{"formula": "AgCuGa2O4", "sg": "P-6m2", "xc": "DFT-r2SCAN", "largest shear thickness coupling k2 [%]": 0.0, "largest clamped film e31f [C/m²]": 0.01, "largest harvesting figure [GPa]": 0}
{"formula": "Ba2Ag2SeSF2", "sg": "P4mm", "xc": "DFT-r2SCAN", "largest shear thickness coupling k2 [%]": 0.1, "largest clamped film e31f [C/m²]": 0.08, "largest harvesting figure [GPa]": 0.05}
{"formula": "MnCr₂SnO₆", "sg": "#146", "xc": "r²SCAN+U and HSE06", "largest shear thickness coupling k2 [%]": 2.6, "largest clamped film e31f [C/m²]": 0.56, "largest harvesting figure [GPa]": 3.1}
{"formula": "Sm₃CuSiS₇", "sg": "#173", "xc": "DFT-r2SCAN", "largest shear thickness coupling k2 [%]": 6.9, "largest clamped film e31f [C/m²]": 0.86, "largest harvesting figure [GPa]": 5.0}
{"formula": "Zn₄P₆N₁₂Te", "sg": "#217", "xc": "DFT-r2SCAN", "largest shear thickness coupling k2 [%]": 0.2, "largest clamped film e31f [C/m²]": 0.13, "largest harvesting figure [GPa]": 0.23}
{"formula": "Be₂SnSiAs₄", "sg": "#82", "xc": "DFT-r2SCAN", "largest shear thickness coupling k2 [%]": 0.2, "largest clamped film e31f [C/m²]": 0.11, "largest harvesting figure [GPa]": 0.1}
{"formula": "silver tungsten sulfide", "sg": "#111", "xc": "r²SCAN+rVV10 and r²SCAN", "largest shear thickness coupling k2 [%]": 0.5, "largest clamped film e31f [C/m²]": 0.07, "largest harvesting figure [GPa]": 0.1}
{"formula": "GaAl₂As₃", "sg": "#9", "xc": "DFT-r2SCAN", "largest shear thickness coupling k2 [%]": 0.3, "largest clamped film e31f [C/m²]": 0.12, "largest harvesting figure [GPa]": 0.2}